r2SCAN+rVV10 with HSE06 band edges gives RbLuSe2(10-14) [R-3m] with a ZnTe(110) [F-43m] overlayer a valence offset (film less substrate) of 0.377 eV and a conduction offset (film less substrate) of -0.244 eV.

r2SCAN+rVV10 with HSE06 band edges predicts that Fm-3m Rb2TeCl6(111) on P21/m V2O5(001) has a valence offset (film less substrate) of 2.05 eV and a conduction offset (film less substrate) of 2.29 eV.

r2SCAN+rVV10 with HSE06 band edges predicts that SrSb2O6(10-11) [P-31m] with a MgF2(101) [P42/mnm] overlayer, coincidence cell 2 has a valence offset (film less substrate) of -1.46 eV and a conduction offset (film less substrate) of 3.31 eV.

r2SCAN+rVV10 with HSE06 band edges predicts that Fm-3m SrS(100) on Pnma LaYO3(001) has a valence offset (film less substrate) of 0.516 eV and a conduction offset (film less substrate) of -2.42 eV.

r2SCAN+rVV10 with HSE06 band edges predicts that InGaN2(100) [Pmc21] [wurtzite (11-20)] with a Zn2SnO4(101) [Imma] [spinel (111)] overlayer has a valence offset (film less substrate) of -1.50 eV and a conduction offset (film less substrate) of -0.280 eV.

r2SCAN+rVV10 with HSE06 band edges gives CdSe(10-10) [P63mc] with a MgI2(0001) [P-3m1] overlayer a valence offset (film less substrate) of -0.970 eV and a conduction offset (film less substrate) of 1.71 eV.

r2SCAN+rVV10 with HSE06 band edges predicts that Fm-3m SrO(100) on Fm-3m BaTe(100) has a valence offset (film less substrate) of -1.18 eV and a conduction offset (film less substrate) of 1.55 eV.

r2SCAN+rVV10 with HSE06 band edges predicts that SrBi2Ta2O9(100) [Cmc21] with a NaCl(100) [Fm-3m] overlayer has a valence offset (film less substrate) of -0.380 eV and a conduction offset (film less substrate) of 2.57 eV.

r2SCAN+rVV10 with HSE06 band edges predicts that Ba5Sb4(100) [Cmce] with an AgI(100) [F-43m] overlayer has a valence offset (film less substrate) of -0.674 eV and a conduction offset (film less substrate) of 0.888 eV.

r2SCAN+rVV10 with HSE06 band edges gives MoO3(100) [Pnma] with a CaF2(111) [Fm-3m] overlayer, coincidence cell 2 a valence offset (film less substrate) of -0.385 eV and a conduction offset (film less substrate) of 5.90 eV.

r2SCAN+rVV10 with HSE06 band edges predicts that CaTe(100) [Fm-3m] with a NaI(100) [Fm-3m] overlayer, coincidence cell 2 has a valence offset (film less substrate) of -1.67 eV and a conduction offset (film less substrate) of 0.776 eV.

r2SCAN+rVV10 with HSE06 band edges predicts that Fm-3m NaBr(100) on Immm Sr2PdO3(001) has a valence offset (film less substrate) of -1.75 eV and a conduction offset (film less substrate) of 1.55 eV.

r2SCAN+rVV10 with HSE06 band edges gives Fm-3m MgO(100) on I4/mmm CaO2(001) a valence offset (film less substrate) of 0.0812 eV and a conduction offset (film less substrate) of 1.66 eV.

r2SCAN+rVV10 with HSE06 band edges gives PdSe2(001) [Pbca] with an AlAs(110) [F-43m] overlayer a valence offset (film less substrate) of -0.345 eV and a conduction offset (film less substrate) of 0.965 eV.

r2SCAN+rVV10 with HSE06 band edges gives P3221 SiO2(10-10) on R-3c IrF3(01-12) a valence offset (film less substrate) of -2.88 eV and a conduction offset (film less substrate) of 1.75 eV.

r2SCAN+rVV10 with HSE06 band edges predicts that ZnGa2O4(100) [Fd-3m] with an InN(11-20) [P63mc] overlayer has a valence offset (film less substrate) of 1.57 eV and a conduction offset (film less substrate) of -2.16 eV.

r2SCAN+rVV10 with HSE06 band edges gives P42/mnm MgF2(101) on R-3 La4Ti3O12(01-12) a valence offset (film less substrate) of -2.25 eV and a conduction offset (film less substrate) of 2.89 eV.

r2SCAN+rVV10 with HSE06 band edges predicts that CdTe(110) [F-43m] with a KI(100) [Fm-3m] overlayer has a valence offset (film less substrate) of -1.10 eV and a conduction offset (film less substrate) of 2.32 eV.

r2SCAN+rVV10 with HSE06 band edges gives GaSb(111)A [F-43m] with a BaF2(111) [Fm-3m] overlayer, coincidence cell 2 a valence offset (film less substrate) of -6.07 eV and a conduction offset (film less substrate) of 2.15 eV.

r2SCAN+rVV10 with HSE06 band edges predicts that SrMg2As2(10-11) [P-3m1] with a ZnCl2(010) [Pna21] overlayer has a valence offset (film less substrate) of -3.13 eV and a conduction offset (film less substrate) of 0.581 eV.

r2SCAN+rVV10 with HSE06 band edges predicts that RbH(110) [Fm-3m] with an InAs(110) [F-43m] overlayer, coincidence cell 3 has a valence offset (film less substrate) of 2.14 eV and a conduction offset (film less substrate) of -1.47 eV.

r2SCAN+rVV10 with HSE06 band edges predicts that ZnGa2S4(100) [I-4] with a WO3(001) [P4/nmm] overlayer has a valence offset (film less substrate) of -0.897 eV and a conduction offset (film less substrate) of -2.80 eV.

r2SCAN+rVV10 with HSE06 band edges predicts that AlNbO4(20-1) [C2/m] with a CaF2(110) [Fm-3m] overlayer, coincidence cell 2 has a valence offset (film less substrate) of -3.36 eV and a conduction offset (film less substrate) of 1.01 eV.

r2SCAN+rVV10 with HSE06 band edges gives Fm-3m NaBr(110) on Immm CsS(101) a valence offset (film less substrate) of -1.30 eV and a conduction offset (film less substrate) of 1.33 eV.

r2SCAN+rVV10 with HSE06 band edges predicts that Zn3Mo2O9(001) [P21/m] with a CuBr(111)A [F-43m] overlayer has a valence offset (film less substrate) of 2.19 eV and a conduction offset (film less substrate) of -0.0271 eV.

r2SCAN+rVV10 with HSE06 band edges predicts that F-43m SiC(100) on Cmce Ba2PdF6(100) has a valence offset (film less substrate) of 1.56 eV and a conduction offset (film less substrate) of -0.246 eV.

r2SCAN+rVV10 with HSE06 band edges gives Te(10-10) [P3121] with a SnS(100) [Pnma] overlayer a valence offset (film less substrate) of -0.122 eV and a conduction offset (film less substrate) of 0.695 eV.

r2SCAN+rVV10 with HSE06 band edges gives Fm-3m PbF2(111) on F-43m InAs(111)A, fit 3 a valence offset (film less substrate) of -3.35 eV and a conduction offset (film less substrate) of 1.79 eV.

r2SCAN+rVV10 with HSE06 band edges gives P4/nmm CaHCl(001) on Pnma PrScO3(100) (remark: 4f levels left out) a valence offset (film less substrate) of 0.0743 eV and a conduction offset (film less substrate) of -1.07 eV.

r2SCAN+rVV10 with HSE06 band edges predicts that MgTe(10-10) [P63mc] with a CaI2(0001) [P-3m1] overlayer has a valence offset (film less substrate) of -1.32 eV and a conduction offset (film less substrate) of -0.158 eV.

r2SCAN+rVV10 with HSE06 band edges gives Pr2O3(110) [Ia-3] with a NaCl(110) [Fm-3m] overlayer (remark: 4f levels left out) a valence offset (film less substrate) of -1.22 eV and a conduction offset (film less substrate) of 0.421 eV.

r2SCAN+rVV10 with HSE06 band edges predicts that I-4 BPO4(100) on I-4 BAsO4(100) has a valence offset (film less substrate) of -0.0882 eV and a conduction offset (film less substrate) of 2.80 eV.